Task: estimate the HLE17 result for layered perovskite TiLaNaO4.
Answer: calculated widest gap near the Fermi level 2.506 eV and calculated gap between filled and empty levels 2.506 eV

Q: What does HSE06 give for P_O (site 3 of 4) in Nb2Li6O7 (space group P-1, no. 2) (14.3% P)?
A: The calculated widest gap near the Fermi level is 1.383 eV and the calculated gap between filled and empty levels is 0.000 eV.